Within DFT (PBEsol), Ba2Zn2In in C2/c is found to have an elastic-constant Debye temperature TD of 162.8 K.
the Hf-Rh compound HfRh in Pmma was studied in PET-OMAD-S (machine-learned potential) (remark: doubtful: it relaxed to a cell whose proportions differ from the given one's by over 8%), where its elastic-constant Debye temperature TD equals 185.8 K. Measurements on HfRh (phase not stated) find a Debye temperature of 270 K (calorimetric, annealed 3 h at 1600 C).